Within r2SCAN molecular dynamics, one impact of a neutral 25 eV Ar atom on Si(111):H (one H per top Si atom) after exchange of 5.2 H per nm² for F (incidence: normal, impact parameters: 1.28 Å (F, 1.6 Å above origin) and 1.25 Å (Si, 0.1 Å below origin), slab temperature: 0 K, depth origin: topmost host atom, positive downward) (remark: one trajectory, not a mean) is found to have a kinetic energy of the projectile (at 32.6 fs) of 16.07 eV, a kinetic energy of the projectile (at 39.9 fs) of 13.54 eV, a kinetic energy of the projectile (at 87.9 fs) of 3.58 eV, a kinetic energy of the projectile (at 227.4 fs) of 0.91 eV, a kinetic energy of the projectile (at 336.9 fs) of 0.18 eV and a kinetic energy of the projectile (at 498.9 fs) of 0.49 eV.
A carbon dopant on an arsenic site paired with an oxygen dopant on an arsenic site in aluminum arsenide (charge 0, Cs symmetry, local vibrational mode: the 7th highest of 12 found about its light atoms, in a phonon gap) was studied in r2SCAN meta-GGA (remark: further local modes may be missing), where its share of the mode's kinetic energy (on the defect's O) equals 0.44, its share of the mode's kinetic energy (on an Al 1.93 Å from the defect's O) equals 0.05, its share of the mode's kinetic energy (on an Al 1.94 Å from the defect's O, the higher in share of 2 such) equals 0.05, its share of the mode's kinetic energy (on an Al 1.94 Å from the defect's O, the lower in share of 2 such) equals 0.05, its share of the mode's kinetic energy (on an Al 1.95 Å from the defect's C) equals 0.04 and its share of the mode's kinetic energy (on an Al 2.04 Å from the defect's C, the higher in share of 2 such) equals 0.02.
an isolated slab with 6 metal-atom layers built from bulk Fm-3m ZrO₂ in the (100) orientation (adsorbate density 2 H₂O/26 Å² on each face) was studied in r2SCAN+rVV10 (remark: not checked against measurements; the film left that phase as it relaxed, and what it became depends on the search; sensitive to the arrangement of H), where its change from the bulk in the spacing between cation layers 1 and 2 (counted from the face with the higher vacuum level) equals 0.4 %, its change from the bulk in the spacing between cation layers 2 and 3 (counted from the face with the higher vacuum level) equals 0.3 %, its change from the bulk in the spacing between cation layers 3 and 4 (counted from the face with the higher vacuum level) equals 0.6 %, its change from the bulk in the spacing between cation layers 4 and 5 (counted from the face with the higher vacuum level) equals 0.3 % and its change from the bulk in the spacing between cation layers 5 and 6 (counted from the face with the higher vacuum level) equals 0.4 %.
Within LC-ωPBE-D3(BJ)/SMD//B3LYP-D4, wet-chemical scission of the organosilicate low-k model compound Si(CH₃)(OH)₂–OSi(OH)₃ at its Si–O bond by F⁻ plus NH₄⁺ in aqueous medium (associative reaction path, 1 M etchant as a preformed complex, 3 added explicit waters) (remark: this method missed its lab check) is found to have a Gibbs energy barrier at 25 °C (largest rise from the reactants or any minimum reached first) of 66.2 kJ/mol and a log10 of the Eyring rate per bond in s⁻¹ (25 °C, 1 mol/L of preassociated etchant) of 1.2.
removal of the dimethylacetamidinate ligand from Mn(OH)(Me-amd) in the gas phase, leaving Mn(OH) (Me-amd: N,N'-dimethylacetamidinato) was studied in B2GP-PLYP-D3(BJ)//ωB97X-D3(BJ) (remark: not checked against measurements), where its bond dissociation energy at 0 K equals 3.98 eV.
An indium dopant on a hafnium site paired with a zirconium dopant on a hafnium site in monoclinic hafnium oxide (charge 0, spin 1/2, about C1 symmetry, nucleus: O with 3 Hf at 2.16 to 2.25 Å and 1 In at 2.21 Å, 2.62 Å from the atom with the most spin) was studied in r2SCAN on HSE06 geometries (remark: in a test radical the isotropic part was over 25% off the all-electron value), where its isotropic ¹⁷O hyperfine coupling a equals -1.85 MHz and its axial ¹⁷O hyperfine coupling b (A∥ = a + 2b) equals -4.26 MHz.
Within r2SCAN+rVV10, a free-standing (001) film of 6 cation layers cut from monoclinic (P21/c) ZrO2 (2×1 cell, bare, doped with 1 Sr for Zr and 1 O vacancy per 54 Å² cell, dopants in the outermost cation layer) (remark: not checked against measurements) is found to have a mean effective coordination number of Sr of 4.4, a mean bond length of Sr of 2.464 Å, a mean Bader charge of Sr of 1.63 e, a shortest distance from Sr to O vacancy of 2.15 Å and a mean change in the bond vectors far from the dopants of 0.04 Å.
Within HSE06 hybrid DFT, a silver dopant on a silicon site in zinc-blende Si₀.₅Ge₀.₅ (an ordered alloy, charge -2, spin 1/2, about C1 symmetry, nucleus: Ge with 3 Si at 2.36 to 2.40 Å and 1 Ag at 2.46 Å, 3.93 Å from the atom with the most spin) (remark: the isotropic part lacks core polarization) is found to have an isotropic ⁷³Ge hyperfine coupling a of -33.3 MHz and an axial ⁷³Ge hyperfine coupling b (A∥ = a + 2b) of -4.77 MHz.